Calculated properties

With rev-vdW-DF2, we obtain for Hf2S4Te2Zr (P3m1) a density of states N(E) averaged over approximately E_F ± 0.2 eV of 0.267 states/eV per atom.

With rVV10, we obtain for InPaRu2 (Fm-3m) (+1.6% biaxial strain in the (001) plane, other dimensions held) (remark: doubtful: the average over energy may be far from the value at the Fermi level itself, and can even change the other way) a density of states N(E) averaged over approximately E_F ± 0.2 eV of 1.042 states/eV per atom and an average Fermi velocity of 1.307 10⁵ m/s.

Calculations on trigonal BaSi2 (-1.6% uniaxial strain along [11-20]) with PBEsol yield a density of states N(E) averaged over approximately E_F ± 0.2 eV of 0.355 states/eV per atom, an average Fermi velocity of 6.015 10⁵ m/s, a ΔE vs. the undeformed cell of 1.911 meV atom⁻¹ and an applied uniaxial stress (σ > 0 for tension) of -1.520 GPa.

Calculations on Nb8Pb (I4/mmm) with WC yield a density of states N(E) averaged over approximately E_F ± 0.2 eV of 1.151 states/eV per atom.